First-principles data

Task: estimate the PBEsol+D3(BJ) result for rhombohedral ZnLiSeH (R-3m).
Answer: ΔHf -0.54 eV atom⁻¹

Q: What does PBEsol+DMFT give for monoclinic Ni4PtFe3 (C2/m)?
A: The max. long-lived d moment (PM state) is 2.343 μ_B and the max. d-shell μ_inst is 2.648 μ_B.

Task: estimate the DFT-HSE06 result for monoclinic YAgS2O8 (C2/m).
Answer: calculated E_gap 5.38 eV

Q: What does optB88-vdW give for Mo3S5Te (P3m1)?
A: The electronic density of states near the Fermi level (within about 0.2 eV) is 0.384 states/eV per atom.